CH3CH2O adsorbed on Ru(0001) precovered with 1.3 dmbd per nm², 1.59 nm² cell, dmbd: 2,3-dimethylbutadiene by rev-vdW-DF2 (remark: this method missed its lab check on clean surfaces; the clean surface's cell may differ in width) => ΔE_ads relative to the clean surface (positive = weaker adsorption) 0.13 eV
HCOO adsorbed on Rh(211) precovered with 1.7 hfac per nm², 1.78 nm² cell, hfac: hexafluoroacetylacetonate by rev-vdW-DF2 (remark: this method missed its lab check on clean surfaces; the layer has a lower arrangement that the search missed; the search may have missed a lower arrangement of the layer; the clean surface's cell may differ in width) => ΔE_ads relative to the clean surface (positive = weaker adsorption) -0.03 eV
MoO2Br2 on CH3/Mo(321) at a precoverage of 7.2 CH3/nm², A = 1.11 nm² by r2SCAN+rVV10//rev-vdW-DF2 (remark: the same calculation in rev-vdW-DF2 missed its lab check on clean surfaces; the layer rearranges into a higher form than its reference, and a lower one may exist; an adsorbed state may be short-lived; it may split as it lands; the search may have missed a lower arrangement of the layer) => ΔE_ads relative to the clean surface (positive = weaker adsorption) 2.96 eV
MoF5/Mo3Si(110) (Si termination, CH3 precoverage 5.9 nm⁻²), A = 1.35 nm² by optB88-vdW//rev-vdW-DF2 (remark: the same calculation in rev-vdW-DF2 missed its lab check on clean surfaces; the layer rearranges into a higher form than its reference, and a lower one may exist; an adsorbed state may be short-lived) => ΔE_ads relative to the clean surface (positive = weaker adsorption) 0.79 eV
SiHCl3 on Si-terminated NbSi2(10-12) with 11.7 F atoms per nm² preadsorbed, A = 1.53 nm² by RPBE//rev-vdW-DF2 (remark: the same calculation in rev-vdW-DF2 missed its lab check on clean surfaces; the surface itself rearranges; the layer rearranges into a lower form than its reference; an adsorbed state may be short-lived; may include a further rebuilding of the surface) => ΔE_ads relative to the clean surface (positive = weaker adsorption) 0.01 eV